Computed values

| Compound | Case | Method | Remark | Nuclear quadrupole coupling constant C_Q of ¹⁷O [MHz] |
|---|---|---|---|---|
| a-InGaZnO4 (cooling rate 270 K/ps) | O atom (bonded to 2 In, 1 Ga and 1 Zn; to 2 In and 1 Ga without the defect; 3.28 Å from the defect) at an O vacancy holding two H (charge +2; as one H on metal and a hydroxyl; the missing O was bonded to 3 Zn; nearest metals Zn at 1.8 Å, Zn at 2.2 Å, Zn at 2.5 Å, Zn at 3.2 Å and In at 3.7 Å) | LAK on r2SCAN geometries | such values missed their lab check; a learned potential made the glass | 2.86 |